Compound; Symmetry; System; Theory; Electron affinity [eV]
BaSr2CrF8; P-1; (110) surface, 10.6 Å film; r²SCAN+rVV10; 2.01
monoclinic AlNbO₄(010); #15; film thickness 15.1 Å; SOGGA; 4.15
trigonal Cs₂O₆PdTe(11-20); #164; film thickness 6.4 Å; DFT-PBEsol; 3.56
hexagonal PtS₂; #186; 2D form, 1 layer thick; MS2; 4.47
monoclinic O₆Sb₂U; #12; 2D form, 1 layer thick; DFT (LDA); 4.39
triclinic BaCu₂Sb₂Se₆(010); #2; film thickness 20.4 Å; DFT (LDA); 4.75
CuBiO3; P21/c; (001) surface, 16.7 Å film; HISS; 4.41
Ba2Si; Pnma; (010) surface, 13.2 Å film; TASK; 0.75